Simulation summary

1. ScTc3C [Pm-3m]: r²SCAN formation energy from the elements -0.1 eV/atom